Calculated properties

1. K2MnCl4Br2 (space group I4/mmm), +2.4% uniaxial strain along [001], other dimensions held: LDA largest spin moment on one atom 2.785 μB, magnetocrystalline anisotropy (positive for an easy axis) -0.040 meV/atom, magnetocrystalline anisotropy per volume (positive for an easy axis) -0.239 MJ/m³, orbital moment of the most magnetic element 0.001 μB
2. Ni2CoGaO6 (space group R3, rhombohedral), +3% equibiaxial strain in (0001), other strain components zero: HSE06 largest spin moment on one atom 1.658 μB